First-principles data

crystal & case & functional & remark & result \\
\hline
interstitial F in a stack of monoclinic HfO2(010) between TiN(001) electrodes with 3.7 more O per nm² & 10.7 Å from the electrode's outer plane at interface 1, in the monoclinic HfO2, 9.4×10¹³ per cm² & r²SCAN & one site in one model; only one void was searched; not checked against measurements & formation energy at the metal gate Fermi level, chemical potential from F$_{2}$ molecules -2.22 eV \\
an O vacancy in a stack of monoclinic ZrO2(010) between TiN(001) electrodes with 5.5 more O per nm² & 9.4 Å from the electrode's outer plane at interface 2, in the monoclinic ZrO2, at a site bonded to 3 Zr, 9.2×10¹³ per cm² & HSE06 & one site in one model; a lone defect's would differ; not checked against measurements & formation energy at the metal gate Fermi level, chemical potential from O$_{2}$ molecules 5.85 eV; energy change for transferring the O from this site into the electrode in place of an inner N, which shifts towards or into the interface (negative when favourable) 4.93 eV; O scavenging energy, site to pre-existing electrode N vacancy (negative if favorable) 1.40 eV; reaction energy for moving this site's oxygen atom to the nearer interface (negative = exothermic) 4.25 eV \\
C occupying a lattice O site in a metal/oxide/metal stack of monoclinic HfO$_{2}$(010) with Mo(110) contacts and a surplus of 5.6 O atoms per nm² & 10.0 Å from the electrode's outer plane at interface 1, in the monoclinic HfO2, at a site bonded to 3 Hf, 9.4×10¹³ per cm² & LAK & one site in one model; includes a wider rearrangement of the stack; a lone defect's would differ; not checked against measurements & ΔE$_{f}$ at the electrode Fermi energy (reference states: graphite, O$_{2}$ molecule) 8.60 eV \\